First-principles data

We ran r2SCAN on wurtzite-stannite Cu2CdGeS4 (Pmn21) and found that its highest electromechanical coupling k² in the thickness-shear mode is 1.2 %, its largest thin-film piezoelectric coefficient e31,f is 0.30 C/m2 and its maximum energy harvesting figure of merit is 0.9 GPa.